| Formula | System | Method | Remark | Binding energy E_b of the hafnium 4f7/2 level with respect to the vacuum level of the surface without adsorbates (calibrated to one measured line) [eV] |
|---|---|---|---|---|
| monoclinic HfO₂(1̄11) hydroxylated to 2.3 bridged and 2.3 terminal OH groups/nm² | surface Hf atom (bonded to 6 O, and to F of the adsorbate; 1.9 Å below the adsorbate-free surface's top heavy atom) beside intact adsorbed CH2F2, areal coverage of 0.76 per square nanometer | HSE06 ΔSCF on r2SCAN+rVV10 geometries | its lab check passed, but had no case like this; its calibration, in a metal, may not carry over; less sure for a transition metal in a compound | 21.56 |